First-principles data

Formula	Method	Remark	Insulator density [g/cm³]	Insulator's optical permittivity
amorphous Sc2Si2O7 on GaAs	r2SCAN	a learned potential made the glass; this method failed its lab check	2.704	2.813
a-Ga0.6Nb0.4O1.9/Si stack	r2SCAN	a learned potential made the glass; this method failed its lab check	4.252	3.508
amorphous Al0.5Si0.5O0.7N0.7 on GaN	r2SCAN	a learned potential made the glass	2.599	3.024
amorphous B0.9Nb0.1O1.6 on 4H-SiC	r2SCAN	a learned potential made the glass	1.904	2.176
amorphous Tm2O3 on monolayer MoS2	r2SCAN	a learned potential made the glass; this method failed its lab check	8.942	3.737
a-Ge0.6Al0.4O1.31N0.33/Si stack	r2SCAN	a learned potential made the glass; this method failed its lab check	3.591	2.921
a-Be0.9Lu0.1O0.64N0.27/GaN stack	r2SCAN	a learned potential made the glass	3.754	3.345
a-Ga0.9Ti0.1O1.13N0.28/GaAs stack	r2SCAN	a learned potential made the glass; this method failed its lab check	4.948	4.007
a-Sc0.5Si0.5O1.5N0.17/4H-SiC stack	r2SCAN	a learned potential made the glass	2.927	3.142
a-Zr0.6Al0.4O1.1N0.47/4H-SiC stack	r2SCAN	a learned potential made the glass	4.588	4.735
amorphous Al0.6Be0.4O1.11N0.12 on 4H-SiC	r2SCAN	a learned potential made the glass	2.623	2.730
a-Mg0.6Al0.4O0.87N0.22/4H-SiC stack	r2SCAN	a learned potential made the glass	2.856	3.073
a-Lu0.9Si0.1O1.55/4H-SiC stack	r2SCAN	a learned potential made the glass	8.596	3.506
a-Ta0.7La0.3O2.2/4H-SiC stack	r2SCAN	a learned potential made the glass	7.265	4.108
a-Mg0.6Hf0.4O0.85N0.37/SiGe stack	r2SCAN	a learned potential made the glass; this method failed its lab check	6.297	4.193
a-Mg0.6Lu0.4O1.03N0.11/Ge stack	r2SCAN	a learned potential made the glass; this method failed its lab check	6.290	3.561
a-MgO0.86N0.1/monolayer WS2 stack	r2SCAN	a learned potential made the glass; this method failed its lab check	2.930	3.139
amorphous Ti0.6Hf0.4O2 on GaSb	r2SCAN	a learned potential made the glass; this method failed its lab check	5.607	4.509
amorphous SiO2 on InAs	r2SCAN	a learned potential made the glass; this method failed its lab check	2.308	2.179
a-GeO2/InP stack	r2SCAN	a learned potential made the glass; this method failed its lab check	3.559	2.553
a-La0.9Si0.1O1.13N0.28/GaN stack	r2SCAN	a learned potential made the glass	5.769	4.532
a-Zr0.7P0.3O1.31N0.56/monolayer WSe2 stack	r2SCAN	a learned potential made the glass; this method failed its lab check	4.506	4.534
a-Ga0.7Al0.3O1.5/4H-SiC stack	r2SCAN	a learned potential made the glass	4.323	3.113
a-LaO1.29N0.14/InP stack	r2SCAN	a learned potential made the glass; this method failed its lab check	6.147	4.568